Computed values

We ran BEEF-vdW on HfSeTe in P-3m1 (remark: without LO-TO splitting) and found that its ω_max(Γ) is 206 cm^-1. When strontium copper germanide (SrCu2Ge2) in I4/mmm, tetragonal is calculated with HSE06, the cell volume per atom is 18.7 Å^3/atom. When ordered Ba0.125Sr0.875Ge2 in Pm, monoclinic is calculated with PET-OMat-S (machine-learned potential), the shear modulus (VRH average) is 16.44 GPa, the E_Hill is 41.85 GPa, the VRH Poisson's ratio is 0.272, the polycrystalline P-wave velocity is 3.330 km s⁻¹, the polycrystalline transverse sound velocity is 1.862 km s⁻¹ and the θ_D from elastic constants is 203.5 K. When the Sc-Nb-Ru compound ScNbRu4 in F-43m, cubic is calculated with r2SCAN+rVV10, the cell volume per atom is 15.6 Å^3/atom. We ran PBEsol on the Cr-Mo-Pt compound CrMoPt8 in P4/m, tetragonal and found that its net spin moment is 0.14 Bohr magnetons per atom. We ran optB88-vdW on WHfSi2 in P21/m and found that its ΔE_f is -0.28 eV/atom. When CdPb3Se3Te in R3m is calculated with LDA, the ΔE_f is -0.33 eV/atom. When the Ti-Al compound TiAl5 in R-3c, rhombohedral is calculated with HSE06, the DOS within ~0.4 eV of E_F is 0.478 states/eV per atom.